{"compound": "Ba₅Al₅Ge", "space_group": "P-6m2", "method": "r2SCAN meta-GGA", "remark": "metallic, and in good metals electrons carry most of the heat", "bulk over shear modulus": 1.72, "longitudinal sound speed [km/s]": 3.66, "transverse sound speed [km/s]": 2.10, "mean sound speed [km/s]": 2.33, "Debye temperature [K]": 220, "minimum lattice thermal conductivity [W/(m K)]": 0.44}
{"compound": "Ca₄PdAg₃", "space_group": "Pmm2", "method": "r2SCAN meta-GGA", "remark": "metallic, and in good metals electrons carry most of the heat", "bulk over shear modulus": 2.30, "longitudinal sound speed [km/s]": 3.74, "transverse sound speed [km/s]": 1.96, "mean sound speed [km/s]": 2.19, "Debye temperature [K]": 221, "minimum lattice thermal conductivity [W/(m K)]": 0.49}
{"compound": "Y4InAl3", "space_group": "P4/mmm", "method": "r2SCAN meta-GGA", "remark": "metallic, and in good metals electrons carry most of the heat", "bulk over shear modulus": 1.86, "longitudinal sound speed [km/s]": 4.85, "transverse sound speed [km/s]": 2.71, "mean sound speed [km/s]": 3.02, "Debye temperature [K]": 311, "minimum lattice thermal conductivity [W/(m K)]": 0.68}
{"compound": "t-Se", "method": "r2SCAN+rVV10", "bulk over shear modulus": 1.77, "longitudinal sound speed [km/s]": 2.72, "transverse sound speed [km/s]": 1.54, "mean sound speed [km/s]": 1.71, "Debye temperature [K]": 170, "minimum lattice thermal conductivity [W/(m K)]": 0.36, "experiment": "longitudinal speed of sound = 3350 m/s (293 K), Debye temperature = 150 K (hexagonal, low-temperature value); Se (amorphous): transverse speed of sound = 0.96 km/s (290 K)"}
{"compound": "AgInS2", "space_group": "R3m", "method": "r2SCAN meta-GGA", "bulk over shear modulus": 3.91, "longitudinal sound speed [km/s]": 4.14, "transverse sound speed [km/s]": 1.81, "mean sound speed [km/s]": 2.04, "Debye temperature [K]": 217, "minimum lattice thermal conductivity [W/(m K)]": 0.55, "experiment": "AgInS2 (chalcopyrite, I-42d): Debye temperature = 201 K"}
{"compound": "SbTe", "space_group": "Imm2", "method": "r2SCAN+rVV10", "remark": "metallic, and in good metals electrons carry most of the heat", "bulk over shear modulus": 2.20, "longitudinal sound speed [km/s]": 2.73, "transverse sound speed [km/s]": 1.45, "mean sound speed [km/s]": 1.62, "Debye temperature [K]": 150, "minimum lattice thermal conductivity [W/(m K)]": 0.30}
{"compound": "Mn2P4O13", "space_group": "P21/c", "method": "r2SCAN+U", "bulk over shear modulus": 1.25, "longitudinal sound speed [km/s]": 5.86, "transverse sound speed [km/s]": 3.64, "mean sound speed [km/s]": 4.01, "Debye temperature [K]": 517, "minimum lattice thermal conductivity [W/(m K)]": 1.4}
{"compound": "Ti₃V₂Si₃", "space_group": "P6₃/mcm", "method": "r2SCAN meta-GGA", "remark": "metallic, and in good metals electrons carry most of the heat", "bulk over shear modulus": 1.48, "longitudinal sound speed [km/s]": 8.00, "transverse sound speed [km/s]": 4.77, "mean sound speed [km/s]": 5.28, "Debye temperature [K]": 648, "minimum lattice thermal conductivity [W/(m K)]": 1.7}
{"compound": "Nb₆RuPt", "space_group": "Pm-3", "method": "r2SCAN meta-GGA", "remark": "metallic, and in good metals electrons carry most of the heat", "bulk over shear modulus": 2.21, "longitudinal sound speed [km/s]": 5.84, "transverse sound speed [km/s]": 3.10, "mean sound speed [km/s]": 3.47, "Debye temperature [K]": 400, "minimum lattice thermal conductivity [W/(m K)]": 1.0}
{"compound": "Ca₅Si₂N₆", "space_group": "C2/c", "method": "r2SCAN meta-GGA", "bulk over shear modulus": 2.01, "longitudinal sound speed [km/s]": 7.55, "transverse sound speed [km/s]": 4.13, "mean sound speed [km/s]": 4.61, "Debye temperature [K]": 567, "minimum lattice thermal conductivity [W/(m K)]": 1.5}
{"compound": "SrAgScS₃", "space_group": "P2₁/m", "method": "r2SCAN meta-GGA", "bulk over shear modulus": 2.00, "longitudinal sound speed [km/s]": 4.77, "transverse sound speed [km/s]": 2.61, "mean sound speed [km/s]": 2.91, "Debye temperature [K]": 310, "minimum lattice thermal conductivity [W/(m K)]": 0.71}
{"compound": "Cs2PdC2", "space_group": "P-3m1", "method": "r2SCAN meta-GGA", "bulk over shear modulus": 2.57, "longitudinal sound speed [km/s]": 3.28, "transverse sound speed [km/s]": 1.66, "mean sound speed [km/s]": 1.86, "Debye temperature [K]": 179, "minimum lattice thermal conductivity [W/(m K)]": 0.39}